compound	space group	theory	average on-site force constant of Ta [N/m]	average on-site force constant of Al [N/m]	average on-site force constant of C [N/m]
Al3Ta3C	Fd-3m	r2SCAN	232	175	260